Computed values

Q: What does r²SCAN give for Ir2Al3 (P-3m1)?
A: The ε1 at 633 nm is -7.2 and the Im(ε) at 633 nm is 15.

Task: estimate the r²SCAN result for orthorhombic Pt₂ScSi (Cmcm, no. 63).
Answer: ε1 at 633 nm 17 and Im(ε) at 633 nm 19

Task: estimate the r²SCAN result for hexagonal Zr₅Sb₃P (P6₃/mcm, no. 193).
Answer: ε1 at 633 nm -1.9 and Im(ε) at 633 nm 21

Task: estimate the r²SCAN result for HfTiP2 (P-3m1).
Answer: ε1 at 633 nm -2.9 and Im(ε) at 633 nm 18

Task: estimate the r²SCAN result for tetragonal Au₂ScSb (P4/mmm, no. 123).
Answer: ε1 at 633 nm -4.6 and Im(ε) at 633 nm 19

Q: What does r²SCAN give for tetragonal InPt₇As₂ (I4/mmm, no. 139)?
A: The ε1 at 633 nm is -3.2 and the Im(ε) at 633 nm is 24.

Q: What does r²SCAN give for CaNi12P6 (R-3m)?
A: The ε1 at 633 nm is 0.10 and the Im(ε) at 633 nm is 13.

Q: What does r²SCAN give for orthorhombic BiAu₁₀La (Pmmm, no. 47)?
A: The ε1 at 633 nm is -6.4 and the Im(ε) at 633 nm is 15.

Task: estimate the r²SCAN result for tetragonal Ni₃MgSr₂Ge₄ (P4̄m2, no. 115).
Answer: ε1 at 633 nm -6.1 and Im(ε) at 633 nm 10

Task: estimate the r²SCAN result for tetragonal Pd₇Co (I4/mmm, no. 139).
Answer: ε1 at 633 nm -17 and Im(ε) at 633 nm 21

Task: estimate the r²SCAN result for cubic ZnAuAgZr (F4̄3m, no. 216).
Answer: ε1 at 633 nm 0.35 and Im(ε) at 633 nm 14

Q: What does r²SCAN give for orthorhombic Sn₆RhCa₂ (Amm2, no. 38)?
A: The ε1 at 633 nm is -2.9 and the Im(ε) at 633 nm is 15.

Q: What does r²SCAN give for BaLaPd4In2 (P-6m2)?
A: The ε1 at 633 nm is -1.6 and the Im(ε) at 633 nm is 7.7.

Q: What does r²SCAN give for Ag7Au2In2Sn (Imm2)?
A: The ε1 at 633 nm is -13 and the Im(ε) at 633 nm is 13.

Q: What does r²SCAN give for hexagonal AlZnZr₄N₂ (P6̄m2, no. 187)?
A: The ε1 at 633 nm is 2.3 and the Im(ε) at 633 nm is 17.

Task: estimate the r²SCAN result for tetragonal Ga₃AuRh₄ (P4/mmm, no. 123).
Answer: ε1 at 633 nm 1.3 and Im(ε) at 633 nm 22